DFT results

hydroxylated α-Al2O3(1-102), with 4.1 terminal OH and 4.1 bridging OH per nm², after replacing 8.2 OH per nm² by Br, 1.22 nm² cell / r2SCAN+rVV10 (remark: a rebuilt layer, which a real surface needn't reach; from a provisional projection; the starting surface has a lower form) / initial mean ICOHP of intact Al–O backbonds, surface Al later bonded to 1 added Br -4.65 eV / average Al-O back-bond ICOHP after surface modification (unbroken bonds, surface Al with 1 added Br) -4.82 eV
restructured, hydroxylated tetragonal-phase SrTiO3(001) slab, SrO-terminated, with OH bridging pairs of Sr and lattice OH, 6.6 OH per square nanometre swapped for Br, surface unit cell of 1.21 nm² / r2SCAN+rVV10 (remark: a rebuilt layer, which a real surface needn't reach; from a provisional projection) / initial mean ICOHP of intact Ti–O backbonds, surface Ti later bonded to 1 added Br -4.83 eV / average Ti-O back-bond ICOHP after surface modification (unbroken bonds, surface Ti with 1 added Br) -4.94 eV